{"formula": "Hf₃O₈Sn", "sg": "P1, no. 1", "xc": "r2SCANh", "high-frequency dielectric constant": 4.26, "frequency of the softest optical mode at the Brillouin-zone center [1/cm]": 104, "top of the phonon spectrum at Γ with the LO–TO correction applied [1/cm]": 792}
{"formula": "Ba₃O₉Ru₂Ta", "sg": "P6₃/mmc, no. 194", "xc": "DFT (r2SCAN)", "remark": "the magnetic order is undecided", "net spin moment [μ_B/atom]": 0.07}
{"formula": "Al₄CaMg", "sg": "F-43m, no. 216", "xc": "DFT (r2SCAN)", "density ρ [g/cm^3]": 2.39, "signed distance to the hull of all other phases (positive above) [meV atom⁻¹]": 25, "E_coh per atom [eV per atom]": 3.19, "DOS(EF) [per eV per atom]": 0.41}
{"formula": "(130)-oriented BeN₂Ti₄ surface", "sg": "Cmcm, no. 63", "xc": "DFT (r2SCAN)", "surface energy γ [J/m2]": 2.09}